* 1T-platinum(IV) selenide, freestanding sheet, 1 layer: optB88-vdW cleaving energy 0.42 J/m^2
* Sn2Ni3 (Pnma): DFT (PBE) density of electronic states g(E) within roughly 0.4 eV on either side of the Fermi level 0.584 states/eV per atom
* GaAl3Sr4Ge4 (P-6m2): SevenNet-l3i5 (machine-learned potential) c44 20.21 GPa, highest Γ-point phonon frequency of the simulation cell 320.9 cm-1, VRH Poisson's ratio 0.273, speed of sound (longitudinal, polycrystalline) 4.141 km/s, polycrystalline transverse sound velocity 2.315 km/s, θ_D^el 259.9 K
* NbTiB2 (Amm2), neutral titanium vacancy, 28-atom cell: r2SCAN meta-GGA mean outward relaxation of the nearest neighbours around the defect 0.039 angstrom, largest displacement of a host atom 0.092 angstrom
* Cr2BaAs2 (I4/mmm), chromium-site manganese, 1 in 10: SevenNet-0 (machine-learned potential) (remark: not the ground state) substitutional energy -0.23 eV
* Ni3Sb4 (C2/m): DFT (PBE) theoretical energy gap 0.00 eV
* Ta2VC3 (Immm), (001) surface, 18.5 Å film: DFT (PBEsol) theoretical energy gap 0.00 eV
* TiMo2PtS8 (P3m1), neutral Mo vacancy (site 2 of 2), 36-atom cell: PBE+D3(BJ) mean outward relaxation of the nearest neighbours around the defect 0.085 angstrom, largest displacement of a host atom 0.565 angstrom
* Zr3C2 (R-3c), zirconium-site hafnium, 8.33% Hf: DFT-LDA density of electronic states g(E) within roughly 0.4 eV on either side of the Fermi level 0.607 states/eV per atom
* Ba3SrS4 (Pm-3m): DFT (PBE) D_calc 4.048 g/cc, mean nearest-neighbor separation 3.181 angstrom, lattice parameter a 6.362 angstrom, mean bond length at the Sr site for 6-fold coordination 3.181 angstrom, mean bond length at the Ba site for 6-fold coordination 3.181 angstrom
* Pd2SrAs2 (100) (I4/mmm), 4.4 Å film: PET-MAD-S 1.6 (machine-learned potential) specific surface energy 0.76 J/m^2
* TaWMo2 (Fm-3m), (110) surface, 9.0 Å film: DFT (PBE) work function Φ 4.57 eV